When the H-elimination step cyclo[CH₂CH₂CH₂CH₂CH₂CH₂CH₂CH]* → cyclo[CH₂CH₂CH₂CH₂CH₂CH₂CHCH]* + H* on an Ru(0001) slab is calculated with harmonic transition-state theory on RPBE//rev-vdW-DF2, the log10 of the forward rate constant in s⁻¹ (200 °C) is 13.0, the log10 of the forward rate constant in s⁻¹ (300 °C) is 13.1, the log10 of the forward rate constant in s⁻¹ (400 °C) is 13.1 and the log10 of the backward rate constant in s⁻¹ (300 °C, per site at unit coverages) is 4.4. When the elementary step chain-C6* → 2 CCC* on Mo₃Si(110) (Si termination) (chain-C6: a chain of bare carbon atoms) is calculated with harmonic transition-state theory on RPBE//rev-vdW-DF2 (remark: a much lower path may exist), the log10 of the forward rate constant in s⁻¹ (200 °C) is -4.8, the log10 of the forward rate constant in s⁻¹ (300 °C) is -1.5, the log10 of the forward rate constant in s⁻¹ (400 °C) is 0.9 and the log10 of the backward rate constant in s⁻¹ (300 °C, per site at unit coverages) is 4.3. When the carbon-depositing step CC(O)O* → CO₂* + C* on the (321) face of molybdenum is calculated with harmonic transition-state theory on RPBE//rev-vdW-DF2 (remark: the saddle has no imaginary mode on a rigid slab; the barrier may be too low, as DFT didn't follow the whole path), the log10 of the forward rate constant in s⁻¹ (200 °C) is 3.5, the log10 of the forward rate constant in s⁻¹ (300 °C) is 5.1, the log10 of the forward rate constant in s⁻¹ (400 °C) is 6.3 and the log10 of the backward rate constant in s⁻¹ (300 °C, per site at unit coverages) is 5.1. We ran harmonic transition-state theory on rev-vdW-DF2 on dissociation of adsorbed SiH₃ into adsorbed SiH₂ and an adsorbed H atom on Si-terminated IrSi(011) (axes b < a < c) (remark: this method missed its lab check on barriers; the saddle is mainly another motion than the bond's breaking; further bonds break past the saddle) and found that its log10 of the forward rate constant in s⁻¹ (200 °C) is 8.4, its log10 of the forward rate constant in s⁻¹ (300 °C) is 9.2, its log10 of the forward rate constant in s⁻¹ (400 °C) is 9.7 and its log10 of the backward rate constant in s⁻¹ (300 °C, per site at unit coverages) is 6.6. When TiF(ads) → Ti(ads) + F(ads) on γ-TiAl(110) (Al-terminated) is calculated with harmonic transition-state theory on rev-vdW-DF2 (remark: this method missed its lab check on barriers), the log10 of the forward rate constant in s⁻¹ (200 °C) is 1.3, the log10 of the forward rate constant in s⁻¹ (300 °C) is 3.2, the log10 of the forward rate constant in s⁻¹ (400 °C) is 4.5 and the log10 of the backward rate constant in s⁻¹ (300 °C, per site at unit coverages) is 10.5. When the reaction Ru(acac)* → Ru(CH3C(O)CC(CH3)O)* + H* on Al-terminated RuAl(100) (acac: acetylacetonate) is calculated with harmonic transition-state theory on RPBE//rev-vdW-DF2 (remark: the barrier may be too low, as DFT didn't follow the whole path), the log10 of the forward rate constant in s⁻¹ (200 °C) is 0.0, the log10 of the forward rate constant in s⁻¹ (300 °C) is 2.3, the log10 of the forward rate constant in s⁻¹ (400 °C) is 3.9 and the log10 of the backward rate constant in s⁻¹ (300 °C, per site at unit coverages) is 6.8. When the reaction Al(N(CH3)2)(Cp)* → Al(N(CH3)2)* + (Cp)* on Al-terminated Al3Ti(110) is calculated with harmonic transition-state theory on RPBE//rev-vdW-DF2 (remark: the saddle has no imaginary mode on a rigid slab), the log10 of the forward rate constant in s⁻¹ (200 °C) is 4.0, the log10 of the forward rate constant in s⁻¹ (300 °C) is 5.6, the log10 of the forward rate constant in s⁻¹ (400 °C) is 6.8 and the log10 of the backward rate constant in s⁻¹ (300 °C, per site at unit coverages) is 10.9. We ran harmonic transition-state theory on optB88-vdW//rev-vdW-DF2 on the reaction cyclo[CH(O)CHCHCHCHCH]* → cyclo[CCHCH(O)CHCHCH]* + H* on Rh(211) (remark: the same calculation in rev-vdW-DF2 missed its lab check on barriers) and found that its log10 of the forward rate constant in s⁻¹ (200 °C) is 4.7, its log10 of the forward rate constant in s⁻¹ (300 °C) is 6.2, its log10 of the forward rate constant in s⁻¹ (400 °C) is 7.3 and its log10 of the backward rate constant in s⁻¹ (300 °C, per site at unit coverages) is 8.5. We ran harmonic transition-state theory on RPBE//rev-vdW-DF2 on C₂H₆* dissociation to C₂H₅* + H* on the CoSi(100) surface exposing both Co and Si (remark: the reactant is unbound in this method, so this means little) and found that its log10 of the forward rate constant in s⁻¹ (200 °C) is 4.0, its log10 of the forward rate constant in s⁻¹ (300 °C) is 5.4 and its log10 of the forward rate constant in s⁻¹ (400 °C) is 6.4. When the decomposition of adsorbed SiHOC(CH₃)(CHC(CH₃)(O)) to adsorbed acetylacetonate and adsorbed SiH on the silicon-terminated (011) surface of PtSi (indexed with b < a < c) (acac: acetylacetonate) is calculated with harmonic transition-state theory on optB88-vdW//rev-vdW-DF2 (remark: the same calculation in rev-vdW-DF2 missed its lab check on barriers; a much lower path may exist), the log10 of the forward rate constant in s⁻¹ (200 °C) is -1.3, the log10 of the forward rate constant in s⁻¹ (300 °C) is 1.5, the log10 of the forward rate constant in s⁻¹ (400 °C) is 3.5 and the log10 of the backward rate constant in s⁻¹ (300 °C, per site at unit coverages) is 4.8. We ran harmonic transition-state theory on r²SCAN+rVV10//rev-vdW-DF2 on SiH₂OH(a) → SiHOH(a) + H(a) on the Si-terminated (112) face of the tetragonal polymorph of WSi₂ (remark: the same calculation in rev-vdW-DF2 missed its lab check on barriers) and found that its log10 of the forward rate constant in s⁻¹ (200 °C) is 5.0, its log10 of the forward rate constant in s⁻¹ (300 °C) is 6.4, its log10 of the forward rate constant in s⁻¹ (400 °C) is 7.5 and its log10 of the backward rate constant in s⁻¹ (300 °C, per site at unit coverages) is 3.2. When the dissociation of SiH₂OCH(CH₂N(CH₃)₂)(CH₃)* into dmap* and SiH₂* on the Ni(111) surface (dmap: 1-dimethylamino-2-propoxide) is calculated with harmonic transition-state theory on rev-vdW-DF2 (remark: this method missed its lab check on barriers), the log10 of the forward rate constant in s⁻¹ (200 °C) is 3.8, the log10 of the forward rate constant in s⁻¹ (300 °C) is 5.4, the log10 of the forward rate constant in s⁻¹ (400 °C) is 6.6 and the log10 of the backward rate constant in s⁻¹ (300 °C, per site at unit coverages) is 6.6. We ran harmonic transition-state theory on rev-vdW-DF2 on loss of one F atom from adsorbed SiF₃CH₃ to the surface, forming SiF₂CH₃* and F*, on Si-terminated TaSi₂(10-12) (remark: this method missed its lab check on barriers) and found that its log10 of the forward rate constant in s⁻¹ (200 °C) is 2.9, its log10 of the forward rate constant in s⁻¹ (300 °C) is 4.4, its log10 of the forward rate constant in s⁻¹ (400 °C) is 5.5, its log10 of the backward rate constant in s⁻¹ (300 °C, per site at unit coverages) is 5.2 and its log10 of the reaction probability per collision from the gas (300 °C) is -8.5. When the dissociation of adsorbed ScI₃ to adsorbed ScI₂ and I on Sc/Si-terminated ScSi(010) (unit cell with c < a < b) is calculated with harmonic transition-state theory on rev-vdW-DF2 (remark: this method missed its lab check on barriers), the log10 of the forward rate constant in s⁻¹ (200 °C) is 4.3, the log10 of the forward rate constant in s⁻¹ (300 °C) is 5.8, the log10 of the forward rate constant in s⁻¹ (400 °C) is 6.8 and the log10 of the reaction probability per collision from the gas (300 °C) is 0.0. We ran harmonic transition-state theory on r²SCAN+rVV10//rev-vdW-DF2 on the elementary step CHCHCH* → C₂H₂* + CH* on NiAl(110) with mixed Al/Ni termination (remark: the same calculation in rev-vdW-DF2 missed its lab check on barriers) and found that its log10 of the forward rate constant in s⁻¹ (200 °C) is 3.6, its log10 of the forward rate constant in s⁻¹ (300 °C) is 5.3, its log10 of the forward rate constant in s⁻¹ (400 °C) is 6.4 and its log10 of the backward rate constant in s⁻¹ (300 °C, per site at unit coverages) is 4.7. We ran harmonic transition-state theory on rev-vdW-DF2 on the reaction Mo((CH3)3CN)2* → Mo((CH3)3CN)* + (CH3)3CN* on Si-terminated hexagonal MoSi2(10-11) (remark: this method missed its lab check on barriers) and found that its log10 of the forward rate constant in s⁻¹ (200 °C) is 6.5, its log10 of the forward rate constant in s⁻¹ (300 °C) is 7.7, its log10 of the forward rate constant in s⁻¹ (400 °C) is 8.5 and its log10 of the backward rate constant in s⁻¹ (300 °C, per site at unit coverages) is 3.5.